Compound	Space group	System	Method	Theoretical band gap [eV]
Zn3TeS2	Cc	-	DD-r²SCANH with spin-orbit coupling	2.95
Mg$_{8}$Zr$_{16}$N$_{23}$S	Pm, No. 6	ISPIN = 1	r2SCAN meta-GGA	0.00